Calculated properties

| Crystal | Space group | Case | Method | Remark | Result |
|---|---|---|---|---|---|
| hafnia (HfO2) | Pca21 | Sc atom occupying a Hf lattice site adjacent to a Si atom occupying a Hf lattice site (Sc_{Hf}–Si_{Hf}), charge -2, spin 1/2, about C1 symmetry, nucleus: O with 1 Si at 1.70 Å and 2 Hf at 2.09 to 2.24 Å, 1.7 Å from the atom with the most spin | r2SCAN on HSE06 geometries | the electron may be partly the host's own; the sign means little, as η is near 1 | quadrupole coupling eQVzz/h of ¹⁷O -3.49 MHz |
| sapphire (aluminum oxide) | - | C atom occupying an Al lattice site adjacent to a Ca atom occupying an Al lattice site (C_{Al}–Ca_{Al}), charge -1, spin 1/2, about C1 symmetry, nucleus: O with 1 C at 1.35 Å and 2 Al at 1.89 to 2.08 Å, 1.35 Å from the atom with the most spin | r2SCAN on HSE06 geometries | - | quadrupole coupling eQVzz/h of ¹⁷O -8.18 MHz; net spin on the atom (in its Voronoi cell) 0.063 electrons |